Computed values

With DFT-r2SCAN, we obtain for a Zn atom (bonded to 4 O; 3.50 Å from the defect) at interstitial H (charge -1; as H on metal; nearest metals Ga at 1.7 Å, Zn at 1.7 Å, Ga at 3.0 Å, In at 3.3 Å and Ga at 3.4 Å) in non-crystalline InGaZnO$_4$ (remark: such values missed their lab check; a learned potential made the glass; the structure isn't a minimum in HSE06; usually not the lowest form at this charge) a C_Q(⁶⁷Zn) of 31.3 MHz and a quadrupolar asymmetry of 0.31.

With HSE06+rVV10 on r2SCAN+rVV10 geometries, we obtain for h-BN monolayer, free-standing, with a 21.8° tilt grain boundary of 5- and 7-membered rings with like-atom B-B bonds, and one Ti atom (remark: the same calculation in r2SCAN+rVV10 missed its lab check) an E$_{sheet}$ + E$_{free}$ atom − E$_{sheet}$+atom at the most stable site of 1.25 eV, a penetration transition-state energy vs. free atom of 1.31 eV, a ΔE at the most stable site, relative to an adatom on the defect-free sheet of -0.55 eV and an E$_{TS}$ for penetration vs. adatom on the pristine sheet of 2.00 eV.

With PBEsol (partly with r2SCAN force constants) + T-matrix and Boltzmann transport, we obtain for Ba on C's site in C (Fd-3m) (neutral) (remark: the same calculation in r2SCAN missed its lab check; rough, as it's largely extrapolated to long waves; from a small supercell, whose images affect the defect strongly) a κ$_L$ at 300 K with 1 × 10²¹ defects/cm³ of 88.6 W/(m·K).

With ωB97M-V//r2SCAN+rVV10, we obtain for the etch step (*O)3Si(OH) + H2O(g) + H2O(g) → (*O)2Si(OH)2 + *OH + H2O(g) (H2O breaking the Si-O back bond, with a second H2O as the proton's relay) on α-cristobalite SiO$_2$(101) with a single-silanol density of 4.9 × 10^14 cm⁻² (lateral cell area of 1.63 nm²) (remark: not checked against measurements; a better way to the gas may need less) a ΔE$_{des}$ of the gaseous product of 0.38 eV.

Calculations on the model's 23 O atoms bonded to two Zr and one Hf in the orthorhombic Hf0.5Zr0.5O2 in a stack of W(001)/o-Hf$_{0.5}$Zr$_{0.5}$O$_2$/W(001) capacitor with PBEsol on r2SCAN geometries (remark: atoms' shifts narrowly missed their lab check; one small model of the interface; the shift's zero is unsure by a few tenths of an eV) yield a mean initial-state O 1s binding-energy shift (relative to the mean line 3 to 5.5 Å from the metal in the orthorhombic Hf0.5Zr0.5O2) of -0.25 eV, a lowest initial-state O 1s binding-energy shift (relative to the mean line 3 to 5.5 Å from the metal in the orthorhombic Hf0.5Zr0.5O2) of -0.44 eV and a highest initial-state O 1s binding-energy shift (relative to the mean line 3 to 5.5 Å from the metal in the orthorhombic Hf0.5Zr0.5O2) of 0.14 eV.

With r2SCAN ΔSCF, we obtain for a metal with a share of the trapped electrons at an O vacancy (charge 0) in amorphous ternary oxide containing gallium and zinc in a mole ratio of 1 to 2 (remark: not checked against measurements; a learned potential made the glass; some sites include a lasting rearrangement of the glass) an average Ga 2p binding energy shift for 9 sites occupied by Ga, with respect to the Ga average in the defect-free film of -0.22 eV, a minimum Ga 2p core-level shift (CLS) across 9 Ga sites, referenced to the mean Ga binding energy in the defect-free film of -0.47 eV, a Ga 2p core-level shift (CLS) from the mean Ga 2p BE of the defect-free film, maximum across the 9 sites that are Ga of 0.07 eV and a Ga 2p XPS BE shift variability between sites where the probed atom is Ga (1 SD, n = 9) of 0.18 eV.

Calculations on wurtzite AlN:Mg,Hf (25 cation% Mg, 25 cation% Hf, substituted only in every second basal plane) (unstrained Al$_{24}$Mg$_{12}$Hf$_{12}$N$_{48}$ supercell) with DFT-r2SCAN (remark: the same calculation in r2SCAN+rVV10 missed its lab check) yield a square of the thickness-mode electromechanical coupling factor k$_t$ of 15.7 %.

With HSE06-D3(BJ)//r2SCAN+rVV10 with a ωB97M-V cluster correction, we obtain for the etch step (*Ge)GeF3 + HCl(g) → *GeH + GeClF3(g) (HCl breaking the last Ge-Ge back bond; once the site has reacted with 2 HF) on (2×1)-reconstructed Ge(100) surface with each dimer atom capped by a single H (periodic slab with a lateral area of 1.28 nm²) (remark: r2SCAN+rVV10 missed its lab check on barriers; a better way to the gas may need less; other bonds change too) an overall E$_a$ (max. rise from any state to a later one, incl. desorption) of 2.06 eV.

With DD-PBE0 on HSE06 geometries, we obtain for a Fe-on-Hf substitution in HfO$_4$Zr (Pc) (polar orthorhombic phase, Hf and Zr in alternate (001) planes, charge -1, spin 5/2, about C1 symmetry, nucleus: Hf with 7 O at 2.03 to 2.30 Å, 3.71 Å from the atom with the most spin) a net spin within the atom's Voronoi cell of 0.005 electrons.

Calculations on CH$_2$NH$_2$* → CH$_2$* + NH$_2$* on Si-terminated RhSi(011) (MnP-type, b < a < c) with harmonic transition-state theory on RPBE//rev-vdW-DF2 yield a log₁₀ of the forward rate constant k$_f$ (s⁻¹) at 200 °C of 4.1, a log₁₀ of the forward rate constant k$_f$ (s⁻¹) at 300 °C of 5.7, a log₁₀ of the forward rate constant k$_f$ (s⁻¹) at 400 °C of 6.9 and a log10 of the reverse rate constant in s⁻¹ at 300 °C, per site at unit coverages of -0.2.

With ωB97X-D3(BJ), we obtain for the gas-phase reaction SiCl3(CH2CH2CH3) + Si(NH2)4 → Si(NH2)3(NHSiCl2(CH2CH2CH3)) + HCl (second reactant: a molecular model of an amino group; surface modeled: silicon nitride) an entropy of reaction at 298 K and 1 bar of -24.9 J/(mol K) and a ΔZPE of reaction of -9.6 kJ/mol.

With harmonic transition-state theory on r2SCAN+rVV10//rev-vdW-DF2, we obtain for MoNF$_2$* + H* → MoNF* + HF* on the Mo/N-terminated β-Mo$_2$N(001) surface (remark: the same calculation in rev-vdW-DF2 missed its lab check on barriers) a log10 of the forward rate constant in site⁻¹ s⁻¹ at 200 °C and unit coverages of -6.0, a log10 of the forward rate constant in site⁻¹ s⁻¹ at 300 °C and unit coverages of -2.5, a log10 of the forward rate constant in site⁻¹ s⁻¹ at 400 °C and unit coverages of -0.1 and a log10 of the reverse rate constant in s⁻¹ at 300 °C, per site at unit coverages of 10.3.